Computed values

HSE06//r2SCAN+rVV10 run on monolayer MoS2, after adsorbing 2.9 Cl per nm², reaction 1/2 Cl2(g) → Cl(surface), 1.40 nm² cell (remark: not checked against measurements; a rebuilt layer, which a real surface needn't reach; this coverage is unstable against its neighbours, or a lower structure was missed) finished: mean energy change of the reaction on going from zero to this coverage = 0.80 eV
HSE06//r2SCAN+rVV10 run on initially clean a-Al2O3 after O → 2 Cl exchange at 2.7 O sites per nm², reaction O(surface) + Cl2(g) → 2 Cl(surface) + 1/2 O2(g), 1.11 nm² slab cell (remark: not checked against measurements; a rebuilt layer, which a real surface needn't reach; one patch of a glass that a learned potential made) finished: mean energy change of the reaction on going from zero to this coverage = -0.68 eV
RPBE//r2SCAN+rVV10 run on AlN(10-10), with one OH on each top Al and one H on each top N, after replacing 4.3 OH per nm² by Cl, reaction OH(surface) + 1/2 Cl2(g) → Cl(surface) + 1/2 O2(g) + 1/2 H2(g), 0.93 nm² cell (remark: not checked against measurements; the starting surface has a lower form) finished: mean energy change of the reaction on going from zero to this coverage = 1.42 eV
RPBE//r2SCAN+rVV10 run on rearranged form of bare β-Ga2O3(010), after replacing 10.2 O per nm² by S, reaction O(surface) + 1/2 S2(g) → S(surface) + 1/2 O2(g), 1.37 nm² cell (remark: not checked against measurements; a rebuilt layer, which a real surface needn't reach) finished: mean energy change of the reaction on going from zero to this coverage = 1.11 eV
RPBE//r2SCAN+rVV10 run on fluorinated MgO (111) facet (13.1 bridging F/nm² before exchange) that has lost 2.2 O/nm² and gained 2 F for every O lost, reaction O(surface) + 2 HF(g) → 2 F(surface) + H2O(g), 0.92 nm² slab cell (remark: not checked against measurements; a rebuilt layer, which a real surface needn't reach) finished: mean energy change of the reaction on going from zero to this coverage = -1.12 eV, average ΔE of reaction over the coverage range from 1.1 per nm² to the present coverage = -1.76 eV
RPBE//r2SCAN+rVV10 run on OH-covered am-SiO2 in a rearranged geometry, with 2.8 × 10¹⁴ OH/cm² replaced by Cl, reaction OH(surface) + HCl(g) → Cl(surface) + H2O(g), 1.45 nm² slab cell (remark: not checked against measurements; a rebuilt layer, which a real surface needn't reach; one patch of a glass that a learned potential made) finished: mean energy change of the reaction on going from zero to this coverage = 0.16 eV, average ΔE of reaction over the coverage range from 1.4 per nm² to the present coverage = 0.20 eV
r2SCAN+rVV10 run on previously adsorbate-free (110) face of rutile-structure TiO2 in which 2 fluorine atoms take the place of each of 0.9 oxygen atoms per nm², reaction O(surface) + 2 HF(g) → 2 F(surface) + H2O(g), 1.15 nm² slab cell (remark: not checked against measurements; a rebuilt layer, which a real surface needn't reach; sensitive to the slab's thickness) finished: mean energy change of the reaction on going from zero to this coverage = -2.06 eV
rev-vdW-DF2//r2SCAN+rVV10 run on TiN(100) slab, initially bare, with F surface coverage of 1.4 atoms per square nanometre, reaction 1/2 F2(g) → F(surface), 0.71 nm² slab cell (remark: not checked against measurements) finished: mean energy change of the reaction on going from zero to this coverage = -4.33 eV
rev-vdW-DF2//r2SCAN+rVV10 run on F-covered Al(100) at a coverage of 3.1 F atoms/nm², starting from the clean surface, reaction 1/2 F2(g) → F(surface), 1.27 nm² slab cell (remark: r2SCAN+rVV10 missed its lab check; a rebuilt layer, which a real surface needn't reach) finished: mean energy change of the reaction on going from zero to this coverage = -4.45 eV, average ΔE of reaction over the coverage range from 0.8 per nm² to the present coverage = -4.53 eV
rev-vdW-DF2//r2SCAN+rVV10 run on NiAl(110) slab, initially bare, with S surface coverage of 1.1 atoms per square nanometre, reaction S(g) → S(surface), 0.92 nm² slab cell (remark: r2SCAN+rVV10 missed its lab check) finished: mean energy change of the reaction on going from zero to this coverage = -4.92 eV
r2SCAN+rVV10 run on N-covered Ir(111) at a coverage of 5.2 N atoms/nm², starting from the clean surface, reaction NH3(g) → N(surface) + 3/2 H2(g), 0.76 nm² slab cell (remark: this method missed its lab check) finished: mean energy change of the reaction on going from zero to this coverage = 0.80 eV
r2SCAN+rVV10 run on H-covered Mo(110) at a coverage of 10.7 H atoms/nm², starting from the clean surface, reaction H(g) → H(surface), 0.84 nm² slab cell (remark: this method missed its lab check) finished: mean energy change of the reaction on going from zero to this coverage = -3.16 eV
RPBE//r2SCAN+rVV10 run on H-covered Ru(0001) at a coverage of 23.8 H atoms/nm², starting from the clean surface, reaction H(g) → H(surface), 0.76 nm² slab cell (remark: r2SCAN+rVV10 missed its lab check) finished: mean energy change of the reaction on going from zero to this coverage = -2.40 eV
RPBE//r2SCAN+rVV10 run on Cl-covered cubic TaN(100) at a coverage of 2.6 Cl atoms/nm², starting from the clean surface, reaction 1/2 Cl2(g) → Cl(surface), 0.77 nm² slab cell (remark: not checked against measurements; the starting surface has a lower form) finished: mean energy change of the reaction on going from zero to this coverage = -2.44 eV, average ΔE of reaction over the coverage range from 1.3 per nm² to the present coverage = -2.38 eV
r2SCAN+rVV10 run on clean C(100)-(2×1) surface of diamond, with symmetric dimers, after uptake of 4.0 F atoms/nm², reaction HF(g) → F(surface) + 1/2 H2(g), 1.01 nm² slab cell (remark: this method missed its lab check on metals; r2SCAN+rVV10's magnetism here may be an artefact) finished: mean energy change of the reaction on going from zero to this coverage = -1.16 eV
r2SCAN+rVV10 run on F-covered Cu(111) at a coverage of 4.6 F atoms/nm², starting from the clean surface, reaction 1/2 F2(g) → F(surface), 0.66 nm² slab cell (remark: this method missed its lab check) finished: mean energy change of the reaction on going from zero to this coverage = -3.18 eV, average ΔE of reaction over the coverage range from 1.5 per nm² to the present coverage = -3.17 eV
RPBE//r2SCAN+rVV10 run on rearranged model of F-containing a-HfO2 with O replaced at an areal density of 5.0 nm⁻² by 2 F per O, reaction O(surface) + 2 HF(g) → 2 F(surface) + H2O(g), 1.20 nm² slab cell (remark: not checked against measurements; a rebuilt layer, which a real surface needn't reach; one patch of a glass that a learned potential made) finished: mean energy change of the reaction on going from zero to this coverage = -1.07 eV, average ΔE of reaction over the coverage range from 3.3 per nm² to the present coverage = -0.77 eV
RPBE//r2SCAN+rVV10 run on previously bare (111) facet of bixbyite-phase In2O3 on which O atoms at an areal density of 5.1 nm⁻² have each been replaced with 2 Br, reaction O(surface) + 2 HBr(g) → 2 Br(surface) + H2O(g), 1.78 nm² slab cell (remark: not checked against measurements; a rebuilt layer, which a real surface needn't reach) finished: mean energy change of the reaction on going from zero to this coverage = -1.46 eV, average ΔE of reaction over the coverage range from 3.4 per nm² to the present coverage = -1.00 eV
rev-vdW-DF2//r2SCAN+rVV10 run on Si0.5Ge0.5(100), with OH on each dimer's Si and H on its Ge, on alternate sides of the row, after replacing 0.8 OH per nm² by F, reaction OH(surface) + HF(g) → F(surface) + H2O(g), 1.23 nm² slab cell (remark: r2SCAN+rVV10 missed its lab check on metals; one random arrangement of the alloy) finished: mean energy change of the reaction on going from zero to this coverage = -0.38 eV
RPBE//r2SCAN+rVV10 run on structurally rearranged OH-functionalized amorphous InGaZnO4 that has adsorbed 1.7 HCl molecules per square nanometer, reaction HCl(g) → HCl(surface, split or whole), 1.16 nm² slab cell (remark: not checked against measurements; a rebuilt layer, which a real surface needn't reach; one patch of a glass that a learned potential made) finished: mean energy change of the reaction on going from zero to this coverage = -1.24 eV, average ΔE of reaction over the coverage range from 0.9 per nm² to the present coverage = -1.13 eV
RPBE//r2SCAN+rVV10 run on OH/H-terminated Si(100)-(2×1), one OH and one H per dimer with the OH all on one side of the row, with 2.5 OH per nm² replaced by F, reaction OH(surface) + 1/2 F2(g) → F(surface) + 1/2 O2(g) + 1/2 H2(g), 1.18 nm² slab cell (remark: r2SCAN+rVV10 missed its lab check on metals) finished: mean energy change of the reaction on going from zero to this coverage = -0.73 eV
r2SCAN+rVV10 run on rearranged form of bare C54-TiSi2(001), after adsorbing 5.1 Cl per nm², reaction HCl(g) → Cl(surface) + 1/2 H2(g), 1.57 nm² slab cell (remark: not checked against measurements; a rebuilt layer, which a real surface needn't reach) finished: mean energy change of the reaction on going from zero to this coverage = -1.83 eV
RPBE//r2SCAN+rVV10 run on Cl-covered Ni(111) at a coverage of 9.6 Cl atoms/nm², starting from the clean surface, reaction Cl(g) → Cl(surface), 0.62 nm² slab cell (remark: r2SCAN+rVV10 missed its lab check; its electronic state is in doubt) finished: mean energy change of the reaction on going from zero to this coverage = -2.35 eV
r2SCAN+rVV10 run on RuAl(110) slab, initially bare, with F surface coverage of 16.0 atoms per square nanometre, reaction 1/2 F2(g) → F(surface), 1.00 nm² slab cell (remark: this method missed its lab check; a rebuilt layer, which a real surface needn't reach; r2SCAN+rVV10's magnetism here may be an artefact) finished: mean energy change of the reaction on going from zero to this coverage = -4.28 eV, average ΔE of reaction over the coverage range from 12.0 per nm² to the present coverage = -4.16 eV